fragmentation of adsorbed Si3H8 into SiH3SiH2 and SiH3 adspecies on Si-terminated NbSi2(10-12); RPBE//rev-vdW-DF2 (remark: it probably has a faster way to split; no saddle was found on the path); energy of the proposed path's top above the adsorbed reactant: 0.00 eV; energy of the proposed path's top relative to the gas-phase reactant: -0.15 eV
surface reaction CH3CHCH_ads → CH3CCH_ads + H_ads on single-crystal Mo(321); rev-vdW-DF2 (remark: this method missed its lab check; no saddle was found on the path); energy of the proposed path's top above the adsorbed reactant: 0.16 eV
reaction Al(iPr-amd)* → Al* + iPr-amd* on Al-terminated θ-CuAl2(001), iPr-amd: N,N'-diisopropylacetamidinate; rev-vdW-DF2 (remark: this method missed its lab check; no saddle, as the path falls straight to the products); energy of the proposed path's top above the adsorbed reactant: 0.38 eV
Al(CH3)3* dissociation to Al(CH3)2* and CH3* on the Al-terminated RuAl(100) surface at a precoverage of 22.3 Ru nm⁻², surface cell area 1.07 nm²; r2SCAN+rVV10//rev-vdW-DF2 (remark: the same calculation in rev-vdW-DF2 missed its lab check on clean surfaces' barriers; the program warned about an electronic state; an adsorbed state may be short-lived; it may split as it lands; the layer is metastable; no saddle was found on the path); energy of the proposed path's top above the adsorbed reactant: 0.07 eV
the reaction Co(CH3CH(CH2)NC(CH3)NCH(CH3)CH3)(iPr-amd)* → Co(iPr-amd)* + CH3CH(CH2)NC(CH3)NCH(CH3)CH3* on Co(0001), iPr-amd: N,N'-diisopropylacetamidinate; RPBE//rev-vdW-DF2 (remark: the barrier may be far too high, as the path may not begin at the reactant's lowest pose; no saddle was found on the path); energy of the proposed path's top above the adsorbed reactant: 1.14 eV
RuO(CH2CHCHCH2)* dissociation into RuO* and CH2CHCHCH2* on Ru(10-15); RPBE//rev-vdW-DF2 (remark: a bond is so stretched that an adsorbate may be little more than its pieces; the path may not begin at the reactant's pose; no saddle, as the path falls straight to the products); energy of the proposed path's top above the adsorbed reactant: 0.30 eV
Mo(CH3NCH2)* → Mo* + CH3NCH2* step on silicon-terminated tetragonal MoSi2(112); r2SCAN+rVV10//rev-vdW-DF2 (remark: the same calculation in rev-vdW-DF2 missed its lab check; no saddle was found on the path); energy of the proposed path's top above the adsorbed reactant: 1.57 eV
detachment of the N,N'-dimethylacetamidinate ligand from Al(Me-amd)Cl* to form AlCl* + Me-amd* on NiAl(110) with a mixed Al–Ni top layer, Me-amd: N,N'-dimethylacetamidinate; optB88-vdW//rev-vdW-DF2 (remark: the same calculation in rev-vdW-DF2 missed its lab check; no saddle was found on the path); energy of the proposed path's top above the adsorbed reactant: 0.56 eV